{"compound": "TiN", "space_group": "No. 225", "system": "on the lattice of TiC", "method": "RPBE", "near-Fermi-level density of states (DOS, window half-width ≈ 0.2 eV) [states/eV per atom]": 0.476, "average electron speed at the Fermi level [10⁵ m/s]": 6.441}
{"compound": "Ag₄AuCuSn₂", "space_group": "No. 38", "method": "DFT (r2SCAN)", "near-Fermi-level density of states (DOS, window half-width ≈ 0.2 eV) [states/eV per atom]": 0.262}
{"compound": "Ni₄PtSi₃", "space_group": "No. 146", "system": "on the lattice of Ni4GeSi3", "method": "RPBE", "near-Fermi-level density of states (DOS, window half-width ≈ 0.2 eV) [states/eV per atom]": 0.487}
{"compound": "FeNiBP", "space_group": "No. 6", "method": "DFT (PBEsol)", "near-Fermi-level density of states (DOS, window half-width ≈ 0.2 eV) [states/eV per atom]": 0.590}
{"compound": "L12 TaRh₃", "space_group": "No. 221", "method": "DFT (PBE)", "near-Fermi-level density of states (DOS, window half-width ≈ 0.2 eV) [states/eV per atom]": 0.517, "average electron speed at the Fermi level [10⁵ m/s]": 5.399}
{"compound": "SbTe2", "space_group": "P-3m1", "method": "DFT (LDA)", "remark": "doubtful: the k-mesh, or the interpolation on it, may be too coarse", "near-Fermi-level density of states (DOS, window half-width ≈ 0.2 eV) [states/eV per atom]": 0.798, "average electron speed at the Fermi level [10⁵ m/s]": 7.701}
{"compound": "monteponite (CdO)", "method": "DFT (PBEsol)", "near-Fermi-level density of states (DOS, window half-width ≈ 0.2 eV) [states/eV per atom]": 0.230, "average electron speed at the Fermi level [10⁵ m/s]": 2.398}
{"compound": "TiVMoSi6", "space_group": "P2", "method": "WC", "near-Fermi-level density of states (DOS, window half-width ≈ 0.2 eV) [states/eV per atom]": 0.402}